First-principles data

clean W(110), reaction [C4H9S]* + Hf(NEtMe)4 → NEtMe* + [C4H9S]Hf(NEtMe)3 (Hf(NEtMe)4 = tetrakis(ethylmethylamido)hafnium) at a full inhibitor layer of butanethiol (bound by BuSH → C4H9S* + ½ H2; 6.1 per nm²), in-plane cell area 1.48 nm²
functional: optB88-vdW//r2SCAN+rVV10
remark: not checked against measurements; an inhibitor lifts off the surface, over an unknown barrier; from a constrained structure, not a true saddle
ΔE‡ relative to the separated reactants: 8.57 eV
activation barrier relative to the adsorbed state: 9.37 eV

clean Cu(111), reaction SiH3(NSi2H6) → SiH2(NSi2H6)* + H* at a full inhibitor layer of butanethiol (bound by BuSH → C4H9S* + ½ H2; 6.1 per nm²), in-plane cell area 1.48 nm²
functional: optB88-vdW//r2SCAN+rVV10
remark: not checked against measurements; a surface atom is drawn up, over an unknown barrier; from a constrained structure, not a true saddle
ΔE‡ relative to the separated reactants: 2.49 eV
activation barrier relative to the adsorbed state: 2.98 eV
inhibitor-induced shift in transition-state energy (inhibited minus uninhibited surface, each at its best site): 2.71 eV

amorphous SiO2 with 4.1 OH per nm², reaction O-H* + Ru(tmm)(CO)3 → O-Ru(CO)3(tmm·H)* (Ru(tmm)(CO)3 = tricarbonyl(trimethylenemethane)ruthenium) at a full inhibitor layer of benzoic acid (bound by PhCOOH + OH* → C7H5O2* + H2O; 3.4 per nm²), less one molecule per cell,, 1.45 nm² cell
functional: rev-vdW-DF2//r2SCAN+rVV10
remark: not checked against measurements; one patch of a glass that a learned potential made; the slab has a lower form
ΔE‡ relative to the separated reactants: 1.35 eV
activation barrier relative to the adsorbed state: 2.11 eV
inhibitor-induced shift in transition-state energy (inhibited minus uninhibited surface, each at its best site): 1.11 eV
ΔE<sub>rxn</sub> (separated reactants → adsorbed products): 0.79 eV

bare TiN(100) surface, reaction [C2H3O2]* + Ru(cymene)(chd) → [C2H3O2]Ru(cymene)* + chd (Ru(cymene)(chd) = (1,3-cyclohexadiene)(p-cymene)ruthenium) at a full inhibitor layer of acetic acid (bound by AcOH → C2H3O2* + ½ H2; 5.6 per nm²), in-plane cell area 1.78 nm²
functional: rev-vdW-DF2//r2SCAN+rVV10
remark: not checked against measurements; from a constrained structure, not a true saddle; its electronic state is in doubt
ΔE‡ relative to the separated reactants: 4.75 eV
activation barrier relative to the adsorbed state: 5.25 eV

a-HfO<sub>2</sub> slab with 6.7 surface OH per nm², reaction O-H* + HfCpCl3 → O-HfCl3* + CpH (HfCpCl3 = trichloro(cyclopentadienyl)hafnium) at a full inhibitor layer of acetylacetone (enol) (bound by Hacac + OH* → C5H7O2* + H2O; 3.3 per nm²), in-plane cell area 1.19 nm²
functional: r2SCAN+rVV10
remark: not checked against measurements; a surface atom is drawn up, over an unknown barrier; an unconfirmed saddle; one patch of a glass that a learned potential made
ΔE‡ relative to the separated reactants: 1.69 eV
inhibitor-induced shift in transition-state energy (inhibited minus uninhibited surface, each at its best site): 2.92 eV

bare Ru(0001), reaction Hf(NMe2)4 → Hf(NMe2)3* + NMe2* (Hf(NMe2)4 = tetrakis(dimethylamido)hafnium) at a full inhibitor layer of diethyl disulfide (bound by Et2S2 → 2 C2H5S*; 2.5 per nm²), 1.57 nm² cell
functional: optB88-vdW//r2SCAN+rVV10
remark: not checked against measurements; the inhibitors move aside, over an unknown barrier
ΔE‡ relative to the separated reactants: 1.61 eV
activation barrier relative to the adsorbed state: 2.50 eV
inhibitor-induced shift in transition-state energy (inhibited minus uninhibited surface, each at its best site): 4.18 eV
ΔE<sub>rxn</sub> (separated reactants → adsorbed products): 1.01 eV